First-principles data

PET-OMat-S (machine-learned potential) run on TiWPt2Si2 in P21/m, no. 11 finished: modulus of rigidity (Hill average) = 83.92 GPa, E_VRH = 222.6 GPa, Poisson's ratio (Voigt–Reuss–Hill average) = 0.326, longitudinal acoustic velocity (polycrystalline average) = 5.064 km/s, polycrystalline shear wave velocity = 2.572 km/s, Debye temperature from elastic constants = 349.6 K
HISS run on HfMnIrGe in F-43m finished: calculated bandgap = 1.47 eV